{"formula": "Ir2AuBe3", "sg": "P4/mmm, tetragonal", "xc": "DFT (r2SCAN)", "spectral reflectance R(λ) at 450 nm [%]": 46, "spectral reflectance R(λ) at 550 nm [%]": 40, "spectral reflectance R(λ) at 633 nm [%]": 51, "spectral reflectance R(λ) at 650 nm [%]": 54}
{"formula": "ScFe4B2", "sg": "Cmmm", "xc": "DFT (r2SCAN)", "spectral reflectance R(λ) at 450 nm [%]": 53, "spectral reflectance R(λ) at 550 nm [%]": 55, "spectral reflectance R(λ) at 633 nm [%]": 56, "spectral reflectance R(λ) at 650 nm [%]": 57}
{"formula": "Y6GaAl2", "sg": "Immm, orthorhombic", "xc": "DFT (r2SCAN)", "spectral reflectance R(λ) at 450 nm [%]": 48, "spectral reflectance R(λ) at 550 nm [%]": 54, "spectral reflectance R(λ) at 633 nm [%]": 55, "spectral reflectance R(λ) at 650 nm [%]": 55}
{"formula": "Sr2AgAu4Si3", "sg": "P-4m2", "xc": "DFT (r2SCAN)", "spectral reflectance R(λ) at 450 nm [%]": 59, "spectral reflectance R(λ) at 550 nm [%]": 57, "spectral reflectance R(λ) at 633 nm [%]": 57, "spectral reflectance R(λ) at 650 nm [%]": 56}
{"formula": "Pd3Ag4Au2", "sg": "C2/m, monoclinic", "xc": "DFT (r2SCAN)", "spectral reflectance R(λ) at 450 nm [%]": 53, "spectral reflectance R(λ) at 550 nm [%]": 57, "spectral reflectance R(λ) at 633 nm [%]": 61, "spectral reflectance R(λ) at 650 nm [%]": 61}
{"formula": "CaFe2Si2B", "sg": "P4/mmm", "xc": "DFT (r2SCAN)", "spectral reflectance R(λ) at 450 nm [%]": 41, "spectral reflectance R(λ) at 550 nm [%]": 40, "spectral reflectance R(λ) at 633 nm [%]": 41, "spectral reflectance R(λ) at 650 nm [%]": 41}
{"formula": "ZrCuZn3", "sg": "P21/m, monoclinic", "xc": "DFT (r2SCAN)", "spectral reflectance R(λ) at 450 nm [%]": 47, "spectral reflectance R(λ) at 550 nm [%]": 49, "spectral reflectance R(λ) at 633 nm [%]": 54, "spectral reflectance R(λ) at 650 nm [%]": 55}
{"formula": "ScMgCu4Zn2", "sg": "P4/mmm", "xc": "DFT (r2SCAN)", "spectral reflectance R(λ) at 450 nm [%]": 49, "spectral reflectance R(λ) at 550 nm [%]": 61, "spectral reflectance R(λ) at 633 nm [%]": 64, "spectral reflectance R(λ) at 650 nm [%]": 67}
{"formula": "lanthanum dialuminide", "sg": "P63/mmc, hexagonal", "xc": "DFT (r2SCAN)", "spectral reflectance R(λ) at 450 nm [%]": 62, "spectral reflectance R(λ) at 550 nm [%]": 63, "spectral reflectance R(λ) at 633 nm [%]": 63, "spectral reflectance R(λ) at 650 nm [%]": 63}
{"formula": "AgF", "sg": "P21/m", "xc": "DFT (r2SCAN)", "spectral reflectance R(λ) at 450 nm [%]": 15, "spectral reflectance R(λ) at 550 nm [%]": 16, "spectral reflectance R(λ) at 633 nm [%]": 17, "spectral reflectance R(λ) at 650 nm [%]": 17}
{"formula": "TaV2Sn", "sg": "P4/mmm, tetragonal", "xc": "DFT (r2SCAN)", "spectral reflectance R(λ) at 450 nm [%]": 50, "spectral reflectance R(λ) at 550 nm [%]": 56, "spectral reflectance R(λ) at 633 nm [%]": 56, "spectral reflectance R(λ) at 650 nm [%]": 56}
{"formula": "Zr5ZnSn3", "sg": "P63/mcm", "xc": "DFT (r2SCAN)", "spectral reflectance R(λ) at 450 nm [%]": 45, "spectral reflectance R(λ) at 550 nm [%]": 49, "spectral reflectance R(λ) at 633 nm [%]": 48, "spectral reflectance R(λ) at 650 nm [%]": 48}